Calculated properties

With DFT (r2SCAN), we obtain for an O vacancy near the interface of SiO2 on the (0001) and (000-1) faces of 4H-SiC (0.9 Å into the amorphous SiO2 from interface 1, the Si face, (0001), of 4H-SiC against SiO2, at a site bonded to 2 Si) (remark: one site in one model; one charge is only metastable; the same calculation in HSE06 missed its lab check) a trap energy ET − EV for the +2/0 transition, with EV of 4H-SiC of -0.13 eV and a trap energy ET − EV for the +1/0 transition, with EV of 4H-SiC of -0.57 eV.